DFT results

* SiO2(101) surface (α-cristobalite) bearing 4.9 OH/nm² as single silanols, reaction O-SiCl3* + H → O-SiCl2* + HCl (ligand's removal by a hydrogen atom; following O-H* + SiCl4 → O-SiCl3* + HCl; the grafted Si is bonded to one O of the surface), 1.63 nm² surface cell: HSE06-D3(BJ)//r2SCAN+rVV10 (remark: not checked against measurements) transition-state energy relative to the adsorbed state 0.68 eV, apparent activation energy (TS relative to the separated reactants) 0.64 eV, barrier for the back reaction of the adsorbed products 0.66 eV, overall reaction barrier, maximum energy rise from any state to a subsequent state, including product desorption 0.68 eV
* (2×1)-reconstructed Si(100) surface with each dimer atom capped by a single H, etch step (*Si)2SiH2 → the surface without it + SiH2(g) (SiH2 leaving; once the site has reacted with 1 H2), 1.18 nm² surface cell: RPBE//r2SCAN+rVV10 (remark: r2SCAN+rVV10 missed its lab check on barriers; no saddle was found) ΔE‡ 3.87 eV
* hydrogen-terminated Si(001)-2×1 surface with one antimony atom just beneath the reaction site, reaction H* + H* → H2(g) (recombinative desorption) at the two atoms of one dimer (Si-H and Si-H), 2.36 nm² surface cell: RPBE//r2SCAN+rVV10 (remark: r2SCAN+rVV10 missed its lab check on barriers; its electronic state is in doubt) barrier height 2.10 eV, barrier for the back reaction of the adsorbed products 1.12 eV
* bare W(110) surface, reaction C5H7O2* + H2O → Hacac + OH* at a full inhibitor layer of acetylacetone (enol) (bound by Hacac → C5H7O2* + ½ H2; 2.7 per nm²), 1.48 nm² supercell: rev-vdW-DF2//r2SCAN+rVV10 (remark: r2SCAN+rVV10 missed its lab check on layers' densities and losses) ΔE‡ (from the adsorbed state) 0.55 eV, apparent barrier (transition state vs. separated reactants) 0.26 eV, ΔE, separated reactants → adsorbed products 0.15 eV, ΔE, separated reactants → separated products 2.14 eV, overall energy change from isolated reactants to isolated products (with annealing of the surface) 1.63 eV, byproduct desorption energy, E_des 1.99 eV
* amorphous Si3N4 with surface densities of 4.3 NH2 and 4.3 NH per nm², reaction N-H* + AlMe2(OiPr) → N-AlMe(OiPr)* + CH4 (AlMe2(OiPr) = isopropoxodimethylaluminium), 1.16 nm² supercell: HSE06-D3(BJ)//r2SCAN+rVV10 (remark: r2SCAN+rVV10 missed its lab check on barriers; its edge-sharing tetrahedra may be unusually reactive; one patch of a glass that a learned potential made; the slab has a lower form) ΔE‡ (from the adsorbed state) 1.34 eV, apparent barrier (transition state vs. separated reactants) -0.77 eV
* bare NiAl(110), etch step HCl(g) → Cl (on 1 Al and 2 Ni) + H (on 1 Al and 1 Ni) (HCl breaking its H-Cl bond), 0.92 nm² cell: rev-vdW-DF2//r2SCAN+rVV10 (remark: not checked against measurements) ΔE‡ relative to the adsorbed state 0.13 eV, energy of the transition state relative to the isolated reactants -0.10 eV, backward reaction barrier 1.03 eV
* Si0.5Ge0.5(100)-(2×1), with one H on each dimer atom, reaction Si-H* + HfCl4 → Si-Cl* + HfHCl3, 1.22 nm² cell: rev-vdW-DF2//r2SCAN+rVV10 (remark: r2SCAN+rVV10 missed its lab check on barriers; one random arrangement of the alloy) ΔE‡ (from the adsorbed state) 1.09 eV, apparent barrier (transition state vs. separated reactants) 0.64 eV
* H/GaN(0001), with the reaction site excluded from the H coverage, reaction Mg(C5H5)2(g) + NH2* → NH(MgC5H5)* + C5H6(g) (exchange with a surface group; the two bonds swap partners) at a surface Ga atom, H on 3 of every 4 surface atoms, including a neighbouring Ga, 1.05 nm² slab cell: HSE06-D3(BJ)//r2SCAN+rVV10 (remark: not checked against measurements; the surface rearranged as it relaxed) Ea from an intermediate 2.09 eV, apparent activation energy (TS relative to the separated reactants) 0.16 eV, Ea,rev (from an intermediate) 1.39 eV
* amorphous phase of SrTiO3, reaction Ti-O + H2O → Ti-OH + H-O of one molecule with one Ti-O bond, one representative 1.78 Å bond forming angles of 99°, 108° and 133° at O, with 4 O ligands on the attacked Ti and 1 Ti and 3 Sr on the leaving O: rev-vdW-DF2 on r2SCAN+rVV10 geometries (remark: barely checked against measurements; a learned potential made the glass; other bonds change too; probably about 0.2 eV too low, to judge by coupled cluster on molecules; the search is unsure in glasses with a metal; includes the molecule's move from another atom, where it may react more easily; the attacked bond doesn't fully break) ΔE‡ relative to the molecule's lowest minimum beside the bond 1.21 eV
* TiN(111), with a full layer of NH in the places of the next N, reaction N-H* + InMe3 → N-InMe2* + CH4 (first ligand exchange), 0.93 nm² surface cell: r2SCAN+rVV10 (remark: this method missed its lab check on barriers) transition-state energy relative to the adsorbed state 0.81 eV, apparent activation energy (TS relative to the separated reactants) 0.07 eV, barrier for the back reaction of the adsorbed products 1.65 eV, overall reaction barrier, maximum energy rise from any state to a subsequent state, including product desorption 0.81 eV
* hydroxylated monoclinic-phase HfO2 (-111), OH site density 2.3 per nm² terminal plus 2.3 per nm² bridging, reaction O-HfBr3* + H2O → O-HfBr2(OH)* + HBr (co-reactant's ligand exchange; following O-H* + HfBr4 → O-HfBr3* + HBr; the grafted Hf is bonded to two O and one OH of the surface), 1.31 nm² surface cell: ωB97M-V//r2SCAN+rVV10 (remark: r2SCAN+rVV10 missed its lab check on barriers; a higher saddle may lie on the way; a lower path may exist; other bonds change too; the barrier may be largely the molecule's release from another site) transition-state energy relative to the adsorbed state 1.58 eV, apparent activation energy (TS relative to the separated reactants) -0.10 eV, Ea,rev (from an intermediate) 0.62 eV, overall reaction barrier, maximum energy rise from any state to a subsequent state, including product desorption 1.83 eV
* amorphous MoO3 with an OH density of 4.1 nm⁻², as a model of native Mo oxide, reaction HfCl4 → HfCl3* + Cl*, 1.46 nm² supercell: rev-vdW-DF2//r2SCAN+rVV10 (remark: r2SCAN+rVV10 missed its lab check on barriers; from a constrained structure, not a true saddle; one patch of a glass that a learned potential made) ΔE‡ (from the adsorbed state) 0.31 eV, apparent barrier (transition state vs. separated reactants) -0.54 eV
* hydroxylated monoclinic ZrO2(-111) with 4.5 bridging OH nm⁻², reaction C3H9OSi* + H2 → C3H10OSi + H* at a full inhibitor layer of (dimethylamino)trimethylsilane (bound by SiMe3(NMe2) + H* → SiC3H9* + C2H7N; 3.0 per nm²), 1.33 nm² supercell: optB88-vdW//r2SCAN+rVV10 (remark: r2SCAN+rVV10 missed its lab check on layers' densities and losses; a higher saddle may lie on the way; a lower path may exist) ΔE‡ (from the adsorbed state) 1.25 eV, apparent barrier (transition state vs. separated reactants) 1.19 eV
* hexagonal wurtzite ZnO(0001) surface hydroxylated with 5.6 bridge-bonded OH per nm², reaction O-H* + Hf(NMe2)4 → O-Hf(NMe2)3* + HNMe2 (first ligand exchange), 1.08 nm² surface cell: r2SCAN+rVV10 (remark: this method missed its lab check on barriers; the polar slab has an unscreened field) transition-state energy relative to the adsorbed state 0.18 eV, apparent activation energy (TS relative to the separated reactants) -2.74 eV, barrier for the back reaction of the adsorbed products 0.72 eV, overall reaction barrier, maximum energy rise from any state to a subsequent state, including product desorption 0.41 eV
* clean GaAs(001)-(2×4)β2, reaction 2 As (top layer) → As2(g) + a dimer vacancy (desorption of a group V dimer) at the two atoms of one dimer (bare As and bare As), upper dimer, 2.55 nm² supercell: RPBE//r2SCAN+rVV10 (remark: not checked against measurements; for the first to leave a perfect terrace; no saddle was found) barrier height 2.42 eV
* hydroxyl-terminated α-Al2O3(0001), 15.3 bridging OH per nm², reaction O-H* + SiMe3(NEt2) → O-SiMe3* + HNEt2 (first ligand exchange), 1.37 nm² surface cell: rev-vdW-DF2//r2SCAN+rVV10 (remark: r2SCAN+rVV10 missed its lab check on barriers) transition-state energy relative to the adsorbed state 2.08 eV, apparent activation energy (TS relative to the separated reactants) 1.37 eV, barrier for the back reaction of the adsorbed products 2.25 eV, overall reaction barrier, maximum energy rise from any state to a subsequent state, including product desorption 2.08 eV
* a-Si:H with C_H = 10 at.% (simulation cell: H12Si108), reaction Si-Si + NH3 → Si-NH2 + H-Si of one molecule with one Si-Si bond, site-averaged over 3 representative bonds: r2SCAN on r2SCAN+rVV10 geometries (remark: barely checked against measurements; a learned potential made the glass; probably about 0.2 eV too low, to judge by coupled cluster on molecules; many such bonds gave no path; at some sites a higher saddle may lie on the way; at some sites it includes the molecule's move from another atom, where it may react more easily) ΔE‡ relative to the molecule's lowest minimum beside the bond 2.58 eV
* rutile SnO2(110), hydroxylated with 4.7 terminal OH/nm² and 4.7 bridging OH/nm², reaction O-H* + O-InMe2* → (O)2InMe* + CH4 (later ligand exchange; following O-H* + InMe3 → O-InMe2* + CH4; the grafted In is bonded to one O and one OH of the surface), 1.29 nm² surface cell: RPBE//r2SCAN+rVV10 (remark: r2SCAN+rVV10 missed its lab check on barriers; sensitive to the slab's thickness) barrier height 1.14 eV, barrier for the back reaction of the adsorbed products 1.73 eV
* hydroxylated hexagonal La2O3(0001) (10.0 OH/nm²), reaction HfCl4 → HfCl3* + Cl*, 1.20 nm² supercell: r2SCAN+rVV10 (remark: this method missed its lab check on barriers; includes a rearrangement of the surface; other bonds change too; the slab has a lower form; the surface has many forms, and lower ones may exist) ΔE‡ (from the adsorbed state) 0.74 eV
* 4H-SiC(11-20) with H on all other sites, reaction CH3* → CH2* + H* (decomposition of an adsorbed fragment; the group's H moves to a surface C atom that is bonded to its site) at two bonded surface atoms (Si-CH3 and bare C), 1.07 nm² surface cell: ωB97M-V//r2SCAN+rVV10 (remark: r2SCAN+rVV10 missed its lab check on barriers) barrier height 2.02 eV, backward reaction barrier 2.05 eV
* a-Si2N2O with NH2, OH and NH surface densities of 1.7, 3.4 and 3.4 nm⁻², reaction AsH3 → AsH2* + H* (with the H going to the surface's N or O, opening one of the surface's Si-N bonds), 1.18 nm² supercell: optB88-vdW//r2SCAN+rVV10 (remark: r2SCAN+rVV10 missed its lab check on barriers; its edge-sharing tetrahedra may be unusually reactive; one patch of a glass that a learned potential made; the slab has a lower form) ΔE‡ (from the adsorbed state) 1.75 eV, apparent barrier (transition state vs. separated reactants) 1.40 eV
* clean Si0.5Ge0.5(001)-2×1, strained to the lattice of Si (−2.0%), reaction P (adatom) + Si (top layer) → P (top layer) + Si (adatom) (an adatom's exchange into the top layer), 2.36 nm² cell: RPBE//r2SCAN+rVV10 (remark: not checked against measurements; one random arrangement of the alloy) barrier height 0.95 eV, backward reaction barrier 0.95 eV, max(Ej − Ei) over all states i and later states j of the reaction path 0.95 eV
* five-coordinate site of GaF3(01-12), ligand transfer F* + AlCl(CH3)2 → CH3* + AlFCl(CH3), which hands CH3 to a top Ga atom (originally bonded to 5 F), 2.01 nm² surface cell: RPBE//r2SCAN+rVV10 (remark: r2SCAN+rVV10 missed its lab check on barriers) ΔE‡ relative to the adsorbed state 0.87 eV, energy of the transition state relative to the isolated reactants -0.19 eV, ETS − E_products(ads) 0.83 eV, overall activation energy with desorption included, taken as the largest climb from any state to a later one 0.87 eV
* α-AlF3(01-12) with one added AlF3 unit, ligand transfer F* + SiCl4 → Cl* + SiFCl3, which hands Cl to the added Al atom (originally bonded to 5 F; already with 2 Cl in place of as many F), 1.92 nm² cell: ωB97M-V//r2SCAN+rVV10 (remark: r2SCAN+rVV10 missed its lab check on barriers; a higher saddle may lie on the way; the barrier may be largely the molecule's release from another site) ΔE‡ relative to the adsorbed state 0.75 eV, energy of the transition state relative to the isolated reactants 0.05 eV